First-principles data

Ga3NAs2 (I-4m2, tetragonal)
functional: DFT-PBEsol
bulk modulus K: 90 GPa